Formula	Space group	Method	Remark	Result
Pd4ZrSc2Si4	Immm	r2SCAN	-	bulk modulus 156 GPa
Sn8CoLa4	Pmm2	r2SCAN	-	rigidity modulus 32.9 GPa; elastic modulus (E) 82.3 GPa; Poisson's coefficient ν 0.25; density 7.05 g/cm³; B 52.7 GPa; elastic anisotropy (universal index) 0.94
Cd2BaF6	P-31m	r2SCAN shifted to the HSE06 gap	-	refractive index perpendicular to the c axis at 589 nm 1.49; refractive index at 589 nm for light polarized along c 1.48
HoLiGe	P-62m	r2SCAN	metallic, and in good metals electrons carry most of the heat	B/G ratio 1.23; longitudinal wave speed cL 4.50 km/s; vt 2.81 km/s; average elastic wave velocity vm 3.09 km/s; Debye temperature θD 340 K; κL,min 0.76 W/(m·K)